Compound; Symmetry; Functional; Density of states within about 0.2 eV of the Fermi level [states/eV per atom]
hexagonal Ti2CN; P63/mmc, No. 194; AM05; 0.395